Calculated properties

With r²SCAN with semicore states, we obtain for a Ga atom (bonded to 4 O at 1.85 to 1.91 Å) in amorphous Ga-Zn oxide (Ga:Zn = 5:1) (defect-free, quenched sample 6) (remark: such values missed their lab check; a learned potential made the glass) a NQCC C_Q for Ga-71 of -19.3 MHz.